First-principles data

## CaCuO2 (Cmmm), (010) plane strained biaxially by -1.5%
r2SCAN results
a-axis length: 5.311 angstrom
lattice parameter b: 11.07 angstrom
c: 3.102 angstrom
density: 4.940 g/cm^3
avg. NN distance rNN: 2.048 angstrom
shortest O–neighbor distance in the first coordination shell: 1.924 angstrom

## MoPt3Cu2 (P4/mmm), (001) plane strained biaxially by -0.5%
r2SCAN results
a-axis length: 2.754 angstrom
c: 11.08 angstrom
density: 15.97 g/cm^3
avg. NN distance rNN: 2.664 angstrom
shortest Cu–neighbor distance in the first coordination shell: 2.623 angstrom
first-shell Cu bond distance (max.): 2.754 angstrom

## Au3AgSn3 (Cm), -1% biaxial strain in the (100) plane
r2SCAN results
a-axis length: 13.39 angstrom
lattice parameter b: 4.321 angstrom
c: 5.541 angstrom
density: 11.35 g/cm^3
avg. NN distance rNN: 2.778 angstrom
shortest Sn–neighbor distance in the first coordination shell: 2.716 angstrom

## Co5Ni (Cmmm), -0.8% axial strain in the [100] direction
r2SCAN results
a-axis length: 3.483 angstrom
lattice parameter b: 10.52 angstrom
c: 3.523 angstrom
density: 9.092 g/cm^3
avg. NN distance rNN: 2.470 angstrom
shortest Co–neighbor distance in the first coordination shell: 2.469 angstrom

## Mg4Hg2STe5 (P3m1)
r2SCAN results
a-axis length: 4.173 angstrom
c: 20.59 angstrom
density: 6.247 g/cm^3
avg. NN distance rNN: 2.908 angstrom
shortest Te–neighbor distance in the first coordination shell: 2.940 angstrom
first-shell Te bond distance (max.): 3.083 angstrom

## TiSnPtS6 (R3)
r2SCAN+D3(BJ) results
a-axis length: 6.122 angstrom
c: 17.24 angstrom
density: 4.934 g/cm^3
avg. NN distance rNN: 2.412 angstrom

## Ti2Tl3 (Fdd2)
r2SCAN results
a-axis length: 10.77 angstrom
lattice parameter b: 14.43 angstrom
c: 5.531 angstrom
density: 10.95 g/cm^3
avg. NN distance rNN: 2.919 angstrom
shortest Tl–neighbor distance in the first coordination shell: 2.909 angstrom

## Cu5Au5Sn2 (P2), external pressure of 10 GPa
r2SCAN results
a-axis length: 5.307 angstrom
lattice parameter b: 4.603 angstrom
c: 7.324 angstrom
density: 14.33 g/cm^3
avg. NN distance rNN: 2.658 angstrom
shortest Sn–neighbor distance in the first coordination shell: 2.650 angstrom

## Nb2Ru3Sn2 (R3m)
HSE06 results
a-axis length: 4.415 angstrom
c: 21.42 angstrom
density: 10.01 g/cm^3
avg. NN distance rNN: 2.658 angstrom
shortest Nb–neighbor distance in the first coordination shell: 2.648 angstrom
first-shell Nb bond distance (max.): 3.067 angstrom

## ordered Ta0.5Nb0.5S2 (P-3m1), (0001) plane strained biaxially by +2%
r2SCAN+D3(BJ) results
a-axis length: 3.392 angstrom
c: 23.91 angstrom
density: 5.606 g/cm^3
avg. NN distance rNN: 2.486 angstrom
shortest Ta–neighbor distance in the first coordination shell: 2.485 angstrom
first-shell Ta bond distance (max.): 2.486 angstrom

## La2Ni4GeSb3 (P-4m2)
r2SCAN results
a-axis length: 4.412 angstrom
c: 9.966 angstrom
density: 8.136 g/cm^3
avg. NN distance rNN: 2.680 angstrom

## MoFeIr2 (P4/mmm)
r2SCAN results
a-axis length: 3.780 angstrom
c: 3.774 angstrom
density: 16.51 g/cm^3
avg. NN distance rNN: 2.671 angstrom
shortest Mo–neighbor distance in the first coordination shell: 2.671 angstrom
first-shell Mo bond distance (max.): 2.673 angstrom